## BaAg6Zn6 [Immm]
r²SCAN results
average Bader volume per Ba atom: 24.2 Å³
average Bader volume per Ag atom: 19.4 Å³
average Bader volume per Zn atom: 15.4 Å³